an N vacancy near the interface of Si3N4 on the polar faces of Al0.25Ga0.75N (2.3 Å into the amorphous Si3N4 from interface 2, the N face, (000-1), of Al0.25Ga0.75N against Si3N4, total charge +2, reaction: H in the N vacancy → the vacancy + H on a nearby anion) was studied in hybrid DFT (HSE06) (remark: one path at one site in one model; not checked against measurements), where its energy of reaction (final minus initial state) equals 2.15 eV.

Within r2SCAN+rVV10, an O3≡Si• dangling bond near the SiO$_{2}$/Si$_{0.75}$Ge$_{0.25}$(110) interface, with the Si$_{0.75}$Ge$_{0.25}$ pseudomorphically strained to Si (4.3 Å into the amorphous SiO2 from interface 2, total charge 0, reaction: Si-H + NH3 → Si-NH2 + H2) (remark: one path at one site in one model; an end point may not be fully relaxed; may include a change elsewhere in the stack; the path dips below its start; the path dips below its end; the reactants have a lower arrangement; not checked against measurements) is found to have an energy of reaction (final minus initial state) of -0.58 eV.

Within DFT (r2SCAN), an O vacancy near the interface of amorphous ZrO2 on amorphous Al2O3 (0.6 Å into the amorphous ZrO2 from interface 1, total charge +2, reaction: H in the O vacancy + H on a nearby anion → the vacancy + H2) (remark: one path at one site in one model; the start is hardly a minimum; the reactants have a lower arrangement; the products have a lower arrangement; not checked against measurements) is found to have an energy of reaction (final minus initial state) of -1.17 eV.

near-interface trivalent silicon (two N back bonds, one O back bond), Si$_{4}$O$_{5}$N$_{2}$ on Si(001) (1.9 Å into the amorphous Si4O5N2 from interface 1, total charge 0, reaction: Si-Cl + H2O → Si-OH + HCl) was studied in hybrid DFT (HSE06) (remark: one path at one site in one model; not checked against measurements), where its energy of reaction (final minus initial state) equals -0.33 eV.

a N3≡Ga• dangling bond near the SiO$_{2}$/Al$_{0.25}$Ga$_{0.75}$N polar-face interfaces (0.6 Å into the Al0.25Ga0.75N from interface 1, the metal face, (0001), of Al0.25Ga0.75N against SiO2, total charge 0, reaction: among the atoms of Ga• + HF, a step that breaks F-H and forms Al-F and O-H) was studied in HISS (remark: one path at one site in one model; an end point may not be fully relaxed; the start is hardly a minimum; the path dips below its end; not checked against measurements), where its energy of reaction (final minus initial state) equals -1.17 eV.

a dangling bond of O3≡Ge• type near the Ge(001)/GeO$_{2}$ interface (3.7 Å into the amorphous GeO2 from interface 2, total charge 0, reaction: Ge-H + NH3 → Ge-NH2 + H2) was studied in RPBE (remark: one path at one site in one model; the bonds that change differ from those named; the products have a lower arrangement; not checked against measurements), where its energy of reaction (final minus initial state) equals 0.37 eV.

Within DFT (r2SCAN), DB_As (back bonds to two Ga) near the interface between Al$_{2}$O$_{3}$ and (001)-oriented GaAs with As termination (0.7 Å into the GaAs from interface 1, the upper As-terminated (001) face of GaAs against Al2O3, total charge 0, reaction: among the atoms of As-H + H2O, a step that breaks As-H and O-H and forms As-As, Al-O and H-H) (remark: one path at one site in one model; not checked against measurements) is found to have an energy of reaction (final minus initial state) of -0.66 eV.

Within r2SCAN+rVV10, V_O near the a-Al$_{2}$O$_{3}$/a-SiO$_{2}$ interface (0.9 Å into the amorphous SiO2 from interface 1, total charge 0, reaction: Si-Si + H2O → Si-OH + H-Si) (remark: one path at one site in one model; an end point may not be fully relaxed; the path dips below its end; the products have a lower arrangement; not checked against measurements) is found to have an energy of reaction (final minus initial state) of 0.72 eV.